Calculated properties

formula & symmetry & functional & formation energy [eV per atom] & lab value \\
\hline
nickel hafnium telluride NiHf$_{2}$Te$_{4}$ & Pm & r²SCAN+rVV10 & -0.9 & - \\
yttrium rhodium platinum silicide YRhPtSi$_{2}$ & P4/nmm & r2SCAN meta-GGA & -1.1 & - \\
LaPdZn intermetallic & P$\bar{6}$2m & r2SCAN meta-GGA & -0.7 & - \\
NaGd4As3S2 & R-3m & r²SCAN+rVV10 & -1.8 & - \\
Mg12Ni2Sn3 & I4/mmm & r2SCAN meta-GGA & -0.1 & - \\
Li$_{2}$MnSiO$_{4}$ & Pc & r²SCAN+U & -2.6 & - \\
TaCuGa & Cmcm & DFT (PBE) & -0.2 & - \\
MgSn(BO3)2 & R-3 & r2SCAN meta-GGA & -2.5 & - \\
magnesium titanium niobium nitride Mg$_{2}$Ti$_{2}$NbN$_{5}$ & I4$_{1}$/a & r2SCAN meta-GGA & -1.5 & - \\
yttrium chloride YCl$_{3}$ & Pnma & r²SCAN+rVV10 & -2.7 & YCl3 (C2/m): formation enthalpy = -1001 kJ/mol \\
Cs$_{2}$TaSbO$_{6}$ & C2/m & r2SCAN meta-GGA & -2.3 & - \\
SrPtIn$_{2}$ intermetallic & Cmcm & DFT (PBE) & -0.7 & - \\
InPS$_{4}$ & I$\bar{4}$ & r²SCAN0 & -0.5 & - \\
potassium niobium sulfide KNbS$_{2}$ & P$\bar{6}$m2 & HSEsol & -1.4 & - \\
Rb2AgPS4 & Fddd & r²SCAN+rVV10 & -0.9 & - \\
manganese beryllium phosphide MnBe$_{2}$P$_{2}$ & P$\bar{3}$m1 & r²SCAN+rVV10 & -0.4 & - \\